First-principles data

Task: estimate the r²SCAN+rVV10 result for P42/mnm GeO2(110) on F-43m GaSb(110).
Answer: work of separation W_sep 1.09 J/m2, minimum interfacial distance 1.98 Å and interface dipole (ID) 1.20 eV

Q: What does r²SCAN+rVV10 give for a film of HgIn (01-12) on Fe (110)?
A: The work of separation W_sep is 2.37 J/m2, the minimum interfacial distance is 2.61 Å and the work function difference (HgIn minus Fe) is -1.01 eV.

Q: What does r²SCAN+rVV10 give for a film of Nb6C5 (11-1) on SrSb2O6 (11-20) (remark: this method failed a lab check: work of separation)?
A: The work of separation W_sep is 3.68 J/m2.

Q: What does r²SCAN+rVV10 give for a film of SrS (100) on BAs (100)?
A: The work of separation W_sep is 0.787 J/m2, the minimum interfacial distance is 1.94 Å and the interface dipole (ID) is -1.82 eV.

Q: What does r²SCAN+rVV10 give for a film of MgCu2 (111) on Ru (0001)?
A: The work of separation W_sep is 4.26 J/m2, the minimum interfacial distance is 2.57 Å and the work function difference (MgCu2 minus Ru) is -0.374 eV.

Task: estimate the r²SCAN+rVV10 result for Im-3m Na(110) on P63/m Nb3Se4(10-10).
Answer: work of separation W_sep 1.17 J/m2, minimum interfacial distance 2.83 Å and work function difference (Na minus Nb3Se4) -2.01 eV

Q: What does r²SCAN+rVV10 give for a film of SrTe (100) on Ba2NF (0001)?
A: The work of separation W_sep is 0.802 J/m2, the minimum interfacial distance is 2.31 Å and the interface dipole (ID) is 0.303 eV.

Q: What does r²SCAN+rVV10 give for Pt (001) on ZnTiO3 (0001) (remark: this method failed a lab check: a work of adhesion's change between two substrates)?
A: The work of separation W_sep is 1.24 J/m2, the work of adhesion Wad (at most 2γ_metal) is 1.24 J/m2 and the Young–Dupré contact angle is 120 degrees.

Q: What does r²SCAN+rVV10 give for Fd-3m PrPt2(100) on Fm-3m Cu(100)?
A: The work of separation W_sep is 2.96 J/m2, the minimum interfacial distance is 2.51 Å and the work function difference (PrPt2 minus Cu) is -0.374 eV.

Task: estimate the r²SCAN+rVV10 result for a film of CuMnAs (001) on trigonal Si3N4 (10-10) (remark: this method failed a lab check: work of separation).
Answer: work of separation W_sep 2.10 J/m2

Q: What does r²SCAN+rVV10 give for a film of Ca2GeO4 (100) on hexagonal BN (0001)?
A: The work of separation W_sep is 0.386 J/m2, the minimum interfacial distance is 2.83 Å and the interface dipole (ID) is 0.0347 eV.

Q: What does r²SCAN+rVV10 give for P21/c Bi2O3(010) on C2/c CaAl4O7(110)?
A: The work of separation W_sep is 1.57 J/m2, the minimum interfacial distance is 1.75 Å and the interface dipole (ID) is 0.159 eV.

Task: estimate the r²SCAN+rVV10 result for a film of PbTe (100) on SnO2 (110).
Answer: work of separation W_sep 0.784 J/m2, minimum interfacial distance 2.45 Å and interface dipole (ID) -1.24 eV

Q: What does r²SCAN+rVV10 give for a film of DyH2 (111) on Au (110), fit 3?
A: The work of separation W_sep is 2.31 J/m2, the minimum interfacial distance is 1.96 Å and the work function difference (DyH2 minus Au) is -2.16 eV.

Task: estimate the r²SCAN+rVV10 result for Pt(001) on NaF(110) (rock salt structure) (remark: this method failed a lab check: a work of adhesion's change between two substrates).
Answer: work of separation W_sep 0.720 J/m2, work of adhesion Wad (at most 2γ_metal) 0.723 J/m2 and Young–Dupré contact angle 135 degrees

Task: estimate the r²SCAN+rVV10 result for a film of K2Se3 (110) on Rb2Se3 (110).
Answer: work of separation W_sep 0.550 J/m2, minimum interfacial distance 3.28 Å and interface dipole (ID) 0.235 eV

Q: What does r²SCAN+rVV10 give for a film of RbN3 (001) on CdZnTe2 (001) [zincblende (100)]?
A: The work of separation W_sep is 0.439 J/m2, the minimum interfacial distance is 2.05 Å and the interface dipole (ID) is -3.52 eV.

Task: estimate the r²SCAN+rVV10 result for a film of PtTe2 (0001) on AcBr3 (10-10) (remark: this method failed a lab check: work of separation).
Answer: work of separation W_sep 0.141 J/m2

Q: What does r²SCAN+rVV10 give for a film of Pt (110) on Cu3Al (001), fit 4?
A: The work of separation W_sep is 4.44 J/m2, the minimum interfacial distance is 2.38 Å and the work function difference (Pt minus Cu3Al) is 0.919 eV.

Task: estimate the r²SCAN+rVV10 result for a film of NaCl (110) on Bi2Se3O10 (110), fit 2.
Answer: work of separation W_sep 0.370 J/m2, minimum interfacial distance 2.18 Å and interface dipole (ID) 0.260 eV

Task: estimate the r²SCAN+rVV10 result for a film of AlF3 (0001) on As2O5 (101).
Answer: work of separation W_sep 0.833 J/m2, minimum interfacial distance 1.67 Å and interface dipole (ID) 1.97 eV

Q: What does r²SCAN+rVV10 give for a film of Pd (110) on Ga2Te5 (101) (remark: this method failed a lab check: work of separation)?
A: The work of separation W_sep is 2.74 J/m2.

Q: What does r²SCAN+rVV10 give for a film of Al (111) on YCo5 (0001)?
A: The work of separation W_sep is 4.66 J/m2, the minimum interfacial distance is 2.45 Å and the work function difference (Al minus YCo5) is -0.385 eV.

Task: estimate the r²SCAN+rVV10 result for a film of AlF3 (11-20) on PbSe (110), fit 2.
Answer: work of separation W_sep 0.586 J/m2, minimum interfacial distance 2.54 Å and interface dipole (ID) 2.49 eV

Task: estimate the r²SCAN+rVV10 result for a film of TiRe (110) on Mo (110).
Answer: work of separation W_sep 6.97 J/m2, minimum interfacial distance 2.63 Å and work function difference (TiRe minus Mo) 0.111 eV

Task: estimate the r²SCAN+rVV10 result for a film of HgIn (01-12) on Cu (110), fit 4.
Answer: work of separation W_sep 2.22 J/m2, minimum interfacial distance 2.63 Å and work function difference (HgIn minus Cu) -0.510 eV

Task: estimate the r²SCAN+rVV10 result for a film of Cr2O3 (01-12) on TaON (100).
Answer: work of separation W_sep 3.12 J/m2, minimum interfacial distance 1.86 Å and interface dipole (ID) -1.37 eV

Task: estimate the r²SCAN+rVV10 result for a film of HfSiO4 (110) on KLaTe2 (01-12).
Answer: work of separation W_sep 0.622 J/m2, minimum interfacial distance 2.59 Å and interface dipole (ID) -0.0558 eV

Task: estimate the r²SCAN+rVV10 result for P4/mmm BaNb7O9(001) on F-43m ZnS(110) (remark: this method failed a lab check: work of separation).
Answer: work of separation W_sep 0.556 J/m2

Task: estimate the r²SCAN+rVV10 result for a film of HfS2 (0001) on PtS (110), fit 2.
Answer: work of separation W_sep 0.440 J/m2, minimum interfacial distance 2.41 Å and interface dipole (ID) -0.771 eV

Task: estimate the r²SCAN+rVV10 result for a film of cubic ZnS (100) on Ag2ZnSnS4 (001).
Answer: work of separation W_sep 1.21 J/m2, minimum interfacial distance 2.43 Å and interface dipole (ID) 1.13 eV

Q: What does r²SCAN+rVV10 give for a film of TaRu (101) on Cu3TaS4 (110) (remark: this method failed a lab check: work of separation)?
A: The work of separation W_sep is 2.29 J/m2.